{"compound": "CaZn5Se6", "space_group": "C2/m, no. 12", "method": "r²SCAN", "remark": "doubtful", "mh* (harmonic average over directions) [m_e]": 0.698}
{"compound": "CuAu-I-type PtMn", "method": "AM05", "net magnetization [Bohr magnetons per atom]": 0.00}